First-principles data

Task: estimate the hybrid DFT (HSE06) result for reidite (zirconium silicate) (I41/a).
Answer: calculated smallest valence-to-conduction band separation at the same k-point 6.14 eV and density 5.19 g/cm3
In the lab, it shows a density of 5.16 g/cm³ (reidite, scheelite type).

Task: estimate the derived from AMSET without the carriers' screening of phonons (r2SCAN's bands fitted to HSE06's, with spin-orbit coupling), and from the phonons' Boltzmann equation (r2SCAN+rVV10) result for InGaAl2Sb4 (I-4) (temperature: 300).
Answer: figure of merit zT at 900 K and optimal electron doping, with κ_l scaled from its 300 K value 0.61

Task: estimate the DFT (r2SCAN) result for Ti3SiC2 (P63/mmc).
Answer: 300 K resistivity of 8-nm-wide square nanowires calculated with the r²SCAN functional 32.6 micro-ohm cm

Task: estimate the DFT (r2SCAN) result for Ta3Ge (130) (Cmcm).
Answer: WF 4.53 eV

Q: What does r2SCAN+rVV10 give for K5SnP3 (P21/c)?
A: The B_0 is 22 GPa.

Task: estimate the DFT (r2SCAN) result for BeHf3B5 (P-62m).
Answer: minimum over directions of the r2SCAN phonon-limited resistivity ρ at 300 K 7.58 micro-ohm cm, maximum-to-minimum directional resistivity ratio from the r²SCAN functional 1.42, ρ_ph(77 K) from Ziman's formula with r2SCAN 0.76 micro-ohm cm, temperature coefficient of resistivity (TCR) due to electron-phonon scattering at 300 K, calculated with r2SCAN 0.483 % per K, Drude relaxation time at 300 K (r2SCAN) 22.5 fs and r2SCAN plasma frequency 5.09 eV

Task: estimate the DFT (r2SCAN) result for Bi3LaNa6 (R-3m) (temperature: 300).
Answer: κ_L along the highest-κ direction at 300 K (r2SCAN, BTE) 0.69 W/m-K, directionally averaged lattice thermal conductivity κ_l at 300 K for a monoisotopic composition (Peierls–Boltzmann equation, r2SCAN) 0.64 W/m-K, Γ_4ph/Γ_total of heat-carrying phonons at 300 K (r2SCAN, BTE) 19.0 %, thermal-conductivity-weighted median phonon mean free path at 300 K from r2SCAN BTE calculations 7.5 nm, κ_ph,a (300 K, r2SCAN BTE) 0.69 W/m-K and lattice thermal cond. κ_latt ∥ b (T = 300 K, r2SCAN, Boltzmann eq.) 0.69 W/m-K

Q: What does DFT (r2SCAN) give for Al5Si3 (Imma)?
A: The total magnetic moment per atom is 0.00 Bohr magnetons per atom.

Q: What does r2SCAN+rVV10 give for BiNbO2(SeO3)2 (Aem2)?
A: The volume is 13.8 Å^3/atom.

Q: What does the RPA on the rivals' mixture (on r2SCAN's orbitals) give for ZrCa4N3 (R-3m)?
A: The ΔE_RPA relative to the competing phase mixture is 94 meV per atom.

Task: estimate the r2SCAN+rVV10 result for SnNa2Cl4 (Fmm2).
Answer: pressure derivative of the average refractive index (dn/dP) 64.85 10⁻³ per GPa, max. stress optical coefficient (SOC) 86.59 per TPa, max. AOFM for longitudinal acoustic waves 256.60 10⁻¹⁵ s³/kg and max. Brillouin FOM (n⁷p²/ρv) 5992 10⁻⁹ m² s/kg

Q: What does the bands' velocities (r2SCAN, with PBEsol's spin-orbit correction) give for RhIr2Sn3 (Pmc21) (spin-orbit: if heavy)?
A: The unscreened plasma frequency (r2SCAN, spin-orbit corrected where applicable) is 5.26 eV.